DFT results

formula & case & functional & remark & result \\
\hline
gas-phase reaction PtMe2(cod) + NH3 → PtMe(NH2)(cod) + CH4 & cod: 1,5-cyclooctadiene & r2SCAN-D4//PBE0-D3(BJ) & not checked against measurements & molar enthalpy of reaction, Δ_rH_m, at 298 K -23.2 kJ mol⁻¹ \\
gas-phase SiH$_2$Cl$_2$ activation by IrCl(CO)$_2$ through oxidative addition to yield Ir(SiH$_2$Cl)Cl$_2$(CO)$_2$ & - & PW6B95-D3(BJ)//ωB97X-D3(BJ) & the same calculation in ωB97M-V missed its lab check on transition metals' reaction enthalpies & H(products) − H(reactants) at 298 K -74.6 kJ mol⁻¹ \\
gas-phase reaction Ru(C2H5)Cp(CO)2 + HOSiH2OSiH2OH → Ru(OSiH2OSiH2OH)Cp(CO)2 + C2H6 & second reactant: a molecular model of a pair of neighbouring silanols; surface modeled: silica & r2SCAN-D4//ωB97X-D3(BJ) & not checked against measurements & H(products) − H(reactants) at 298 K -27.4 kJ mol⁻¹ \\
gas-phase oxidative addition of H2 to IrCl3 to form IrH2Cl3 & - & PBE0-D3(BJ)//ωB97X-D3(BJ) & the same calculation in ωB97M-V missed its lab check on transition metals' reaction enthalpies; a species has a lower, rearranged form; strong spin-orbit coupling is left out & H(products) − H(reactants) at 298 K -56.1 kJ mol⁻¹ \\
gas-phase reaction Sr(Me-amd)2 + H2O → Sr(OH)(Me-amd) + HMe-amd & Me-amd: N,N'-dimethylacetamidinato & PBE0-D3(BJ) & not checked against measurements & molar enthalpy of reaction, Δ_rH_m, at 298 K 35.3 kJ mol⁻¹; entropy change of the reaction at 298 K and 1 bar 47 J/(mol K) \\
gas-phase reaction Al(iPr-amd)Cl2 → Al(iPr-amd)Cl + Cl & iPr-amd: N,N'-diisopropylacetamidinate & RPBE//PBE0-D3(BJ) & not checked against measurements & 298 K enthalpy of reaction 474.0 kJ mol⁻¹ \\
the gas-phase reaction Al(CH3CH(CH2)CH3)2(Me-amd) → Al(CH3CH(CH2)CH2)(Me-amd) + CH3CH(CH3)CH3 & Me-amd: N,N'-dimethylacetamidinate & ωB97M-V//PBE0-D3(BJ) & not checked against measurements & 298 K enthalpy of reaction 93.9 kJ mol⁻¹ \\
gas-phase reaction InEt3 + NH3 → InEt2(NH2) + C2H6 & - & ωB97M(2)//PBE0-D3(BJ) & not checked against measurements & molar enthalpy of reaction, Δ_rH_m, at 298 K -57.5 kJ mol⁻¹ \\